Simulation summary

diamond cubic Si [Fd-3m], Sc on Si's site, charge 0, spin 1/2, about Cs symmetry, nucleus: Si with 3 Si at 2.32 Å and 1 Sc at 2.67 Å, with the most spin; r2SCAN on HSE06 geometries (remark: sensitive to the k-mesh; rough, as it's sensitive to the k-mesh; the isotropic part lacks core polarization); isotropic ²⁹Si hyperfine coupling a -87.1 MHz; axial ²⁹Si hyperfine coupling b (A∥ = a + 2b) -42.8 MHz